First-principles data

formula, symmetry, system, theory, remark, result
tantalum nitride, #189, "V_Ta–B complex, the lowest of the inequivalent Ta sites, B coordinated by 2 N, vacancy formation included, B referenced to α-rhombohedral B, removed Ta to the pure element", PBEsol on rescaled r²SCAN geometries, not checked against measurements, solution energy E_sol excluding zero-point energy 3.93 eV
tantalum, #136, "Li_Ta, most favorable crystallographically distinct site", optB86b-vdW on r²SCAN geometries, not checked against measurements, heat of solution of Li from bulk lithium 1.47 eV
single Sb impurity in organosilicate low-k glass (SiCOH) with one methyl group for each three Si, -, "charge state q = 0, lowest-energy site per supercell, averaged over supercells", DD-PBE0 on r²SCAN geometries, not checked against measurements; the glass is a bond-switching model, insertion energy relative to an isolated Sb atom -0.16 eV
molybdenum mononitride, #62, Li_Mo, DFT (r2SCAN), "not checked against measurements; the perfect host can distort, which makes this less sure", "Li impurity formation energy, referenced to bulk Li and bulk Mo -0.79 eV"
non-crystalline Al₂SiO₅, -, "one Ne atom, lowest-energy site in one cell, centered 2.49 Å from the nearest atom of the pristine glass, shortest contact Ne–O 2.69 Å", r²SCAN+rVV10, not checked against measurements; a learned potential made the glass; bonds of the glass change; counted from a lower form of the glass, "dissolution energy (referenced to the free gas, negative if favorable) 0.01 eV; zero-point energy correction to the solution energy 0.03 eV"
Ta₂AlC, #194, In_Al, RPBE on r²SCAN geometries, not checked against measurements, "In impurity formation energy, referenced to bulk In and bulk Al 0.85 eV"
non-crystalline In₂O₃, -, "one He atom, lowest-energy site in one cell, centered 2.28 Å from the nearest atom of the pristine glass, shortest contact He–In 2.36 Å", PBE0-D3(BJ) on r²SCAN+rVV10 geometries, not checked against measurements; a learned potential made the glass, "dissolution energy (referenced to the free gas, negative if favorable) 0.45 eV"
tungsten disilicide, #139, "V_Si–P complex, P coordination: 5 W + 9 Si, incl. E_f of the Si vacancy, μ_P from P2(g), μ_Si from elemental Si", RPBE on rescaled r²SCAN geometries, not checked against measurements; vacancy energies converge slowly with the cell's size in this crystal, solution energy E_sol excluding zero-point energy -0.19 eV; ZPE-corrected solution energy (ZPE from r2SCAN) -0.15 eV
Ta5N6, P63/mcm, "Zn on Ta's site, the lowest of the inequivalent sites", optB86b-vdW on r²SCAN geometries, not checked against measurements, "Zn impurity formation energy, referenced to bulk Zn and bulk Ta 1.58 eV"
tantalum diboride, #191, Gaᵢ, RPBE on r²SCAN geometries, not checked against measurements; it pushes an atom of B off its site, heat of solution of Ga from bulk gallium 8.29 eV
an extra Ir atom in phosphosilicate glass with one P to eight Si, -, "charge +3, Fermi level at mid-gap, mean over cells' lowest sites", DD-PBE0 on r²SCAN geometries, not checked against measurements; the glass is a bond-switching model, insertion energy relative to an isolated Ir atom 2.38 eV
titanium silicon carbide, #194, Sn_Si, optB86b-vdW on r²SCAN geometries, not checked against measurements, "Sn impurity formation energy, referenced to bulk Sn and bulk Si 0.53 eV"